DFT results

[CCSD(T)-corrected RPA+rSE//r2SCAN+rVV10] SiMe3Cl adsorbed on amorphous SiO2 with 4.1 Si-CH3 per nm², non-dissociative adsorption, θ = 0.69 nm⁻² (remark: not checked against measurements; one small patch, and a learned potential made the glass): E_slab+ads − E_slab − E_ads,free = -0.41 eV
[RPBE-D3//r2SCAN+rVV10] InMe3 adsorbed on fluorinated bixbyite In2O3(111), with 3.4 bridging F per nm², non-dissociative adsorption, θ = 0.56 nm⁻² (remark: not checked against measurements; partly dissociated, with a bond stretched by over 18%; at best metastable, as a reacted form is lower in r2SCAN+rVV10; a bond of the surface opens): E_slab+ads − E_slab − E_ads,free = -0.91 eV
[rev-vdW-DF2] TaCl5 adsorbed on Ru(0001), with a full layer of H in fcc hollows, coverage 0.99 per nm², intact (remark: not checked against measurements): E_slab+ads − E_slab − E_ads,free = -0.46 eV
[RPA+rSE@PBEsol//r2SCAN+rVV10] AlMe3 adsorbed on amorphous HfO2 with 6.7 F per nm², non-dissociative adsorption, θ = 0.84 nm⁻² (remark: not checked against measurements; one small patch, and a learned potential made the glass; counts from the monomer, though the vapour can be largely dimers; the surface is metastable, as it has a lower form): E_slab+ads − E_slab − E_ads,free = -1.67 eV
[r2SCAN+rVV10] pyrrole adsorbed on bare cubic TaN(100), distorted, non-dissociative adsorption, θ = 0.65 nm⁻² (remark: this method missed its lab check; the thin slab distorts; the surface is metastable, as it has a lower form): E_slab+ads − E_slab − E_ads,free = -2.02 eV
[HSE06-D3//r2SCAN+rVV10] Al(NMe2)3 adsorbed on hydroxylated α-Al2O3(0001), with 15.3 bridging OH per nm², non-dissociative adsorption, θ = 0.73 nm⁻² (remark: not checked against measurements; counts from the monomer, though the vapour can be largely dimers): E_slab+ads − E_slab − E_ads,free = -2.01 eV
[r2SCAN+rVV10//rev-vdW-DF2] CH3F/Mo(110) (remark: the same calculation in rev-vdW-DF2 missed its lab check): chemisorption or physisorption energy (negative if bound) = -0.45 eV, formation energy referenced to gas-phase CH4, HF and H2 = 0.75 eV
[rev-vdW-DF2] PF3 adsorbed on Ni/Si-terminated NiSi(111) (remark: this method missed its lab check): chemisorption or physisorption energy (negative if bound) = -0.84 eV, formation energy referenced to gas-phase HF, PH3 and H2 = -2.24 eV
[rev-vdW-DF2//r2SCAN+rVV10] SiHMe3 adsorbed on bare Ge(100), with buckled dimers (p(2×2)), coverage 0.78 per nm², intact (remark: the same calculation in r2SCAN+rVV10 missed its lab check): E_slab+ads − E_slab − E_ads,free = -0.62 eV
[HSE06-D3//r2SCAN+rVV10] HfCl4 at the mono-F-terminated Si(111) surface, one F per topmost Si, non-dissociative adsorption, θ = 0.87 nm⁻² (remark: not checked against measurements; an idealized termination; at best metastable, as a reacted form is lower in r2SCAN+rVV10): E_slab+ads − E_slab − E_ads,free = -0.46 eV
[rev-vdW-DF2] SiBr3Cl(ads) on NbSi2(10-12) with Si termination (remark: this method missed its lab check): chemisorption or physisorption energy (negative if bound) = -0.50 eV, formation energy with HCl(g), SiH4(g), HBr(g) and H2(g) as reference species = -3.53 eV
[ωB97M-V//r2SCAN+rVV10] AlCl3 adsorbed on hydroxylated monoclinic ZrO2(-111), with 4.5 bridging OH per nm², coverage 0.75 per nm², intact (remark: not checked against measurements; counts from the monomer, though the vapour can be largely dimers; a bond of the surface opens): E_slab+ads − E_slab − E_ads,free = -3.81 eV
[RPA+rSE@PBEsol//r2SCAN+rVV10] AlMe3 adsorbed on bare β-Ga2O3(010), non-dissociative adsorption, θ = 0.73 nm⁻² (remark: not checked against measurements; partly dissociated, with a bond stretched by over 18%; counts from the monomer, though the vapour can be largely dimers; the surface is metastable, as it has a lower form; at best metastable, as a reacted form is lower in r2SCAN+rVV10): E_slab+ads − E_slab − E_ads,free = -2.49 eV
[RPBE-D3//r2SCAN+rVV10] HCl on the unpassivated (111) face of bixbyite-phase Y2O3, non-dissociative adsorption, θ = 0.52 nm⁻² (remark: not checked against measurements; at best metastable, as a reacted form is lower in r2SCAN+rVV10): E_slab+ads − E_slab − E_ads,free = -0.30 eV
[RPBE//rev-vdW-DF2] Al(C2H5)3 adsorbed on Al/Ni-terminated NiAl(110) precovered with 4.3 CO per nm², 0.94 nm² cell (remark: the same calculation in rev-vdW-DF2 missed its lab check on clean surfaces; it may split as it lands): chemisorption or physisorption energy (negative if bound) = 0.80 eV, ΔE_ads relative to the clean surface (positive = weaker adsorption) = 0.64 eV
[RPBE-D3//r2SCAN+rVV10] amorphous Si3N4 with 4.3 NH2 and 4.3 NH per nm², with adsorbed WCl5, non-dissociative adsorption, θ = 0.86 nm⁻² (remark: not checked against measurements; one small patch, and a learned potential made the glass; the surface is metastable, as it has a lower form; a bond of the surface opens): E_slab+ads − E_slab − E_ads,free = -2.26 eV
[rev-vdW-DF2] HfCp(NMe2)3 adsorbed on Co(0001), with a full layer of H in fcc hollows, non-dissociative adsorption, θ = 1.19 nm⁻² (remark: not checked against measurements): E_slab+ads − E_slab − E_ads,free = -0.88 eV
[rev-vdW-DF2] EtCpH on Ir(111), EtCpH: 1-ethylcyclopentadiene (remark: this method missed its lab check): chemisorption or physisorption energy (negative if bound) = -2.56 eV, formation energy relative to CH4(g) and H2(g) = 4.54 eV
[RPBE//rev-vdW-DF2] Co(CH2CHCH2)(CO)3 adsorbed on the CH3-precovered (6.3 nm⁻²), Al/Co-terminated CoAl(110) surface, A = 1.6 nm² (remark: the same calculation in rev-vdW-DF2 missed its lab check on clean surfaces; the program warned about an electronic state): chemisorption or physisorption energy (negative if bound) = 0.33 eV
[optB88-vdW//rev-vdW-DF2] H2 on Al-terminated θ-CuAl2(001) with 4.8 preadsorbed N(CH3)2 per nm², A = 1.46 nm² (remark: the same calculation in rev-vdW-DF2 missed its lab check on clean surfaces; the surface itself rearranges; the search may have missed a lower arrangement of the layer): chemisorption or physisorption energy (negative if bound) = -0.08 eV, ΔE_ads relative to the clean surface (positive = weaker adsorption) = -0.02 eV
[r2SCAN+rVV10] NH2(ads) on surface-fluorinated wurtzite-structure ZnO(10-10) with 11.9 F per 100 Å², non-dissociative adsorption, θ = 0.75 nm⁻² (remark: not checked against measurements; the gap nearly closes, so it's sensitive to the cell and method; the surface is metastable, as it has a lower form; a bond of the surface opens): E_slab+ads − E_slab − E_ads,free = -1.14 eV
[RPBE//rev-vdW-DF2] Cl/MoSi2(112) (tetragonal, Si termination, N precoverage 9.7 nm⁻²), A = 1.24 nm² (remark: the same calculation in rev-vdW-DF2 missed its lab check on clean surfaces; the surface itself rearranges; the layer has a lower arrangement that the search missed; may include a further rebuilding of the surface): chemisorption or physisorption energy (negative if bound) = -3.56 eV, ΔE_ads relative to the clean surface (positive = weaker adsorption) = -0.11 eV
[rev-vdW-DF2//r2SCAN+rVV10] benzaldehyde adsorbed on bare α-MoO3(010), non-dissociative adsorption, θ = 0.77 nm⁻²: E_slab+ads − E_slab − E_ads,free = -0.38 eV
[vdW-DF2] Si2Cl6/CoSi2(111), clean surface, Si-Co-Si trilayer termination, non-dissociative adsorption, θ = 0.91 nm⁻² (remark: not checked against measurements; at best metastable, as a reacted form is lower in r2SCAN+rVV10): E_slab+ads − E_slab − E_ads,free = -0.46 eV